Simulation summary

r2SCAN ΔSCF on r2SCAN+rVV10 geometries predicts that a surface Ta atom (bonded to 5 N, and to F of the adsorbate; 0.7 Å below the adsorbate-free surface's top heavy atom; one of 4 alike) beside reacted octafluorocyclobutane (split into C4F6 (on Ta) and 2 × F (on Ta)) on distorted form of the adsorbate-free c-TaN(100) surface (coverage 0.65 per nm²) (remark: its lab check passed, but had no case like this; the thin slab distorts; the surface is metastable, as it has a lower form; the slab is probably too thin, so it may be 0.4 eV off; its calibration, in a metal, may not carry over; other products may be lower) has a Ta 4f7/2 core-level binding energy (CLBE, Fermi-level reference, aligned to one measured peak) of 24.10 eV.